Simulation summary

formula  system  functional  remark  result
the reaction CHCHC* → CCHC* + H* on Ir(211)  -  RPBE//rev-vdW-DF2  -  activation barrier from the adsorbed reactant 1.34 eV
Al(CH3)3 adsorbed on Al-terminated θ-CuAl2(001) precovered with 2.2 acac per nm²  1.83 nm² cell, acac: acetylacetonate  RPBE//rev-vdW-DF2  the same calculation in rev-vdW-DF2 missed its lab check on clean surfaces; the layer has a lower arrangement that the search missed  adsorption energy (negative if bound) 0.33 eV
Si (Fd-3m) doped with 0.463 at.% substitutional Ga (2.3×10²⁰ cm⁻³)  periodically repeated neutral dopants, lattice constants fixed at the undoped r2SCAN values, no SOC  TASK on r²SCAN geometries  not checked against measurements  dopant scattering potential for holes (rms matrix element times cell volume, between states 0.39 Å⁻¹ apart and 0.12 eV from the band edge) 120 eV Å³
a-InGaZnO4 (low density, 5.24 g/cc)  O atom (bonded to 2 Ga and 1 Zn; 2.75 Å from the defect) at an O vacancy holding two H (charge +2; as one H on metal and a hydroxyl; the missing O was bonded to 2 Ga and 1 Zn; nearest metals Ga at 1.8 Å, Zn at 2.0 Å, Ga at 2.7 Å, Zn at 3.1 Å and Zn at 3.6 Å)  LAK on r²SCAN geometries  such values missed their lab check; a learned potential made the glass  quadrupole coupling C_Q of ¹⁷O -4.59 MHz
a-In–Ga–Zn–O with cation ratio In:Ga:Zn = 1:1:2  In atom (neighbours O at 2.12, 2.12, 2.34 and 2.35 Å; H at 2.42 Å; nearest metal Zn at 2.84 Å; 1.94 Å from the defect) with the most spin in its sphere at an O vacancy holding one H (charge 0; as H on metal; the missing O was bonded to 1 In and 3 Zn; nearest metals Zn at 1.7 Å, In at 1.9 Å, Zn at 2.1 Å, Zn at 2.6 Å and Zn at 3.5 Å)  DFT-r2SCAN  a learned potential made the glass; it may ionize in a larger cell; this form is never the stable one in HSE06  net s spin on the atom (in its PAW sphere) 0.177 electrons; net p spin on the atom (in its PAW sphere) 0.069 electrons; net d spin on the atom (in its PAW sphere) 0.000 electrons
uncovered (110) face of molybdenum  C atom (bonded to H, 2 C and Mo, and to 2 Mo of the surface) of intact adsorbed Mo(C6H6)2, θ = 0.89 nm⁻²  r²SCAN+rVV10  partly dissociated, with a bond stretched by over 18%; at best metastable, as a reacted form is lower  bond length C-H 1.24 Å; shortest bond length C-C 1.46 Å; longest bond length C-C 1.48 Å; bond length C-Mo 2.57 Å; shortest bond length C-Mo (to the surface) 2.21 Å; longest bond length C-Mo (to the surface) 2.55 Å
SiF2CH3 adspecies on the Si termination of CoSi2(111)  -  rev-vdW-DF2  -  shortest bond from adsorbate Si to surface Co 2.35 Å; C-H bond length within the adsorbate 1.10 Å; C-Si bond length within the adsorbate 1.87 Å; Si-F bond length within the adsorbate 1.63 Å
amorphous SiO2 with 4.1 OH/nm²  reaction O-[C4H12NSi]* + Hf(MeCp)2Me2 → O-Hf(MeCp)2Me* + [C4H12NSi]Me (Hf(MeCp)2Me2 = dimethylbis(methylcyclopentadienyl)hafnium) at a full inhibitor layer of bis(dimethylamino)dimethylsilane (bound by SiMe2(NMe2)2 + H* → SiC4H12N* + C2H7N; 2.1 per nm²), 1.45 nm² supercell, gas pressure 10 Pa  transition-state theory on ωB97M-V//r²SCAN+rVV10  not checked against measurements; a higher saddle may lie on the way; from a constrained structure, not a true saddle; one patch of a glass that a learned potential made; the slab has a lower form; with estimated vibrations  log10 of the net rate per site in s⁻¹, ignoring competing reactions (150 °C) -25.4; log10 of the net rate per site in s⁻¹, ignoring competing reactions (250 °C) -21.1; log10 of the net rate per site in s⁻¹, ignoring competing reactions (350 °C) -18.2